Calculated properties

Task: estimate the rev-vdW-DF2 result for the band of the O-H stretch of weakly hydrogen-bonded OH bonded to Si (the higher in wavenumber of 2 such; 2 modes per cell) at the reacting site before the step O-H* + Ru(EtCp)(dmpd) → O-Ru(dmpd)* + EtCpH (dmpd = 2,4-dimethylpentadienyl) on α-cristobalite SiO2(101) surface with 4.9 single silanol groups per nm² (in-plane cell area of 1.6 nm²) (remark: such values missed their lab check in r2SCAN+rVV10).
Answer: harmonic band position averaged over modes with intensities as weights 3622 cm-1

Task: estimate the DFT-PBEsol result for the band of the rock of CH3 bonded to C (mixed with the rock of CH2 bonded to C and N; the lower in wavenumber of 2 such; 2 modes per cell) at the reacting site after the step N-H* + Hf(NEtMe)4 → N-Hf(NEtMe)3* + HNEtMe on 2×1-reconstructed (100) face of silicon with each row consisting of identically oriented NH2–Si–Si–H dimers (in-plane cell area of 1.2 nm²) (remark: the product may have lower forms).
Answer: harmonic band position averaged over modes with intensities as weights 755 cm-1

Q: What does RPBE at r2SCAN's lattice give for O on As's site next to interstitial H in zinc-blende GaAs (F-43m) (charge +2, Cs symmetry, local vibrational mode: the highest of 5, mainly a stretch of O-H)?
A: The harmonic wavenumber for a supercell of 64 lattice sites with single-k-point sampling is 3513 cm-1.

Q: What does rev-vdW-DF2 give for the band of the symmetric N-H stretch of NH2 bonded to Hf (2 modes per cell) at the reacting site before the step N-H* + N-Hf(NH2)3* → (N)2Hf(NH2)2* + NH3 (earlier: HfCl4 binds at N-H and loses Cl as HCl, then NH3 replaces the grafted group's Cl with NH2, releasing HCl (three times)) on AlN(10-10) with NH2 and H coadsorbed one per site on all first-layer Al and N atoms respectively (in-plane cell area of 0.9 nm²)?
A: The harmonic band position averaged over modes with intensities as weights is 3389 cm-1.

Q: What does rev-vdW-DF2 give for the band of the bend of CH bonded to two C (the 7th highest in wavenumber of 9 such; one mode per cell) at the reacting site after the step N-H* + SiPh(OMe)3 → N-SiPh(OMe)2* + MeOH on (0001) surface of β-Si3N4 bearing 6.0 NH2 and 6.0 NH per square nanometer (in-plane cell area of 1.5 nm²) (remark: such values missed their lab check in r2SCAN+rVV10; the product may have lower forms)?
A: The wave number (harmonic) is 835 cm-1.

Q: What does DFT-PBEsol give for the band of the bend of OH bonded to two Hf (the 3rd highest in wavenumber of 4 such; one mode per cell) at the reacting site after the step O-H* + SiH3(NSi2H6) → O-SiH3* + disilazane on hydroxylated monoclinic HfO2(-111), with 2.3 terminal OH and 2.3 bridging OH per nm² (1.3 nm² cell) (remark: such values missed their lab check in r2SCAN+rVV10; the product may have lower forms)?
A: The wave number (harmonic) is 955 cm-1.

Task: estimate the DFT-PBEsol result for the band of the symmetric Ti-N stretch of N bonded to two C and Ti (one mode per cell) at the reacting site after the step Ti(NMe2)4 → Ti(NMe2)3* + NMe2* on Ru(0001), with a quarter layer of O in hcp hollows (2×2) (1.0 nm² cell) (remark: such values missed their lab check in r2SCAN+rVV10; the product may have lower forms).
Answer: wave number (harmonic) 534 cm-1

Task: estimate the DFT-PBEsol result for the band of the skeletal bend at CH bonded to two C and Ru (mixed with the antisymmetric Ru-C stretch of CH bonded to two C and Ru; 2 modes per cell) at the reacting site after the step RuCp2 → Ru(C5H5)* + C5H5* on Ir(111), with a quarter layer of O in fcc hollows (2×2) (in-plane cell area of 1.0 nm²) (remark: such values missed their lab check in r2SCAN+rVV10; the product may have lower forms).
Answer: harmonic band position averaged over modes with intensities as weights 568 cm-1

Q: What does RPBE at r2SCAN's lattice give for B incorporated on the Ga sublattice complexed with Mn incorporated on the Ga sublattice in gallium(III) nitride (charge +1, C1 symmetry, local vibrational mode: the 3rd highest of 10) (remark: may lie within the host's longitudinal optical band)?
A: The wave number within the harmonic approximation is 747 cm-1.